Calculated properties

| Crystal | Space group | Method | Result |
|---|---|---|---|
| In2AlGaPAs3 | Pmm2, No. 25 | r²SCANh | theoretical E_g^dir 1.459 eV |
| Bi2CdCaCs2 | P-4m2, No. 115 | PBEsol | bulk modulus K 18 GPa |